Calculated properties

Task: estimate the HSE06 on r2SCAN geometries result for the 84 O atoms in a-In-Zn-O (cation ratio In:Zn = 1:2) (quenched sample no. 3, free of defects) (remark: such values missed their lab check; a learned potential made the glass).
Answer: absolute oxygen-17 quadrupolar coupling C_Q averaged over all oxygen atoms 2.31 MHz, mean absolute ¹⁷O quadrupolar coupling constant C_Q over the 3 sites coordinated by 3 metal atoms 4.19 MHz, mean absolute ¹⁷O quadrupolar coupling constant C_Q over the 76 sites coordinated by 4 metal atoms 2.23 MHz and mean absolute ¹⁷O quadrupolar coupling constant C_Q over the 5 sites coordinated by 5 metal atoms 2.36 MHz